Ni2MnFe3(PO4)6 (space group #146) by r2SCAN+U → nearest neighbours (P–O) 1.51 Å, nearest neighbours (Mn–O) 1.85 Å, nearest neighbours (Fe–O) 1.89 Å, nearest neighbours (Ni–O) 2.09 Å